Simulation summary

When the Ti–vacancy complex (Ti_Zr–V_O) in m-zirconia (charge 0, spin 1, on the O site with 3 Zr at a mean 2.09 Å, about C1 symmetry, nucleus: Zr with 6 O at 2.03 to 2.26 Å, 3.39 Å from the atom with the most spin) is calculated with DFT-HSE06 (remark: hardly checked against measurements for such a metal; the isotropic part is numerically unsure by about 3 MHz; the isotropic part lacks core polarization), the principal ⁹¹Zr hyperfine value (smallest in size) is -3.44 MHz, the principal ⁹¹Zr hyperfine value (middle in size) is -6.63 MHz and the principal ⁹¹Zr hyperfine value (largest in size) is -19.7 MHz.